DFT results

* Na₂H₂F₃(HF₂) (P2): HSE06 magnetic moment 0.00 μB/atom
* Ag₂SnTe₃ (P3̄m1): r2SCAN+rVV10 magnetic moment 0.00 μB/atom
* LiMnVO₅ (R32): r2SCAN+U magnetic moment 0.00 μB/atom
* K₃Te₂Se (P6̄2m): r2SCAN+rVV10 magnetic moment 0.00 μB/atom
* MnGeO₄ (I4₁md): r²SCAN magnetic moment 0.00 μB/atom
* Lu₂(O₂)₃ (P6₃/mmc): r²SCAN magnetic moment 0.00 μB/atom
* Sc₂NiIr₅B (I4mm): r²SCAN magnetic moment 0.09 μB/atom
* Li2MoO4 (I-4): r2SCANh magnetic moment 0.00 μB/atom